First-principles data

| formula | symmetry | case | observed | method | remark | result |
|---|---|---|---|---|---|---|
| orthorhombic La$_{3}$Zn$_{2}$ | Immm | - | - | DFT (PBEsol) | - | average volume per atom 26.8 A^3/atom |
| HfPdNiAl | P63mc | - | - | hybrid DFT (HSE06) | - | ΔH$_{f}$ -0.80 eV per atom |
| hexagonal AgCu | P6$_{3}$/mmc | - | - | BEEF-vdW | - | wavenumber of the lowest-lying optical phonon at the Brillouin zone centre (negative if imaginary) 74.83 cm⁻¹ |
| trigonal ordered In$_{0.75}$Al$_{0.25}$P$_{0.5}$Sb$_{0.5}$ | P3m1 | - | - | DFT (PBEsol) | without LO-TO splitting | highest optical phonon frequency at Γ 406 cm⁻¹ |
| CsLiI2 | P4/nmm | +3% uniaxial strain along [001] | - | PET-OMat-S (machine-learned potential) | - | strain energy E$_{s}$ 2.099 meV atom⁻¹; uniaxial stress σ (positive in tension) 0.479 GPa |
| quaternary Heusler MnCoNiSn | F$\bar{4}$3m | (001) in-plane biaxial strain of -1% | - | MACE-MPA-0 (machine-learned potential) | - | strain energy E$_{s}$ 0.798 meV atom⁻¹; average in-plane normal stress (+ tensile, − compressive) -0.894 GPa |
| monoclinic Pb$_{3}$SnSe$_{2}$S$_{2}$ | C2/m | - | - | DFT (PBEsol) | - | average volume per atom 26.5 A^3/atom |
| Rh2O3(II)-type Ga$_{2}$O$_{3}$ | - | (100) in-plane biaxial strain of +1% | unstrained Ga2O3 (C2/m): electronic permittivity = 3.61, refractive index = 1.93 | r2SCAN+D3(BJ)-ATM | - | average high-frequency dielectric constant 4.241; static refractive index n(0) averaged over directions 2.059 |
| rhombohedral ordered Cd$_{0.5}$Hg$_{0.5}$S | R3m | - | - | DFT (PBEsol) | - | average volume per atom 25.0 A^3/atom |
| HfNb2Mo3 | Cmmm | - | - | MACE-MPA-0 (machine-learned potential) | - | wavenumber of the lowest-lying optical phonon at the Brillouin zone centre (negative if imaginary) 110.9 cm⁻¹ |
| monoclinic Sn$_{4}$HgPbS$_{2}$Te$_{4}$ | Cm | - | - | hybrid DFT (HSE06) | - | theoretical E$_{gap}$ 0.52 eV |
| tetragonal BeMgZn$_{2}$S$_{4}$ | P$\bar{4}$2m | (100) in-plane biaxial strain of -1% | - | DFT (r2SCAN) | - | unit-cell edge length c 5.208 Å; ρ$_{calc}$ 3.240 g/cc; average distance from each atom to its closest neighbor 2.225 Å; shortest S–neighbor distance in the first coordination shell 2.145 Å; largest S–ligand distance in the first coordination shell 2.403 Å; lattice strain Δd/d$_{0}$ of the (100) planes 1.098 % |
| monoclinic InTaSe$_{4}$ | P2/c | - | - | vdW-DF3-opt1 | - | ΔH$_{f}$ -0.50 eV per atom |
| trigonal Ca$_{2}$SnS$_{3}$ | P$\bar{3}$m1 | - | - | MVS | - | electron band mass 0.51 m₀ |
| rhombohedral ordered Zn$_{0.25}$Cd$_{0.75}$Te | R3m | - | - | DFT (r2SCAN) | - | harmonic average of the effective mass of holes over crystal directions 0.221 m₀ |
| tetragonal Hf$_{2}$Sn | I4/mmm | - | - | PET-OMAD-S (machine-learned potential) | - | ΔH$_{f}$ -0.37 eV per atom |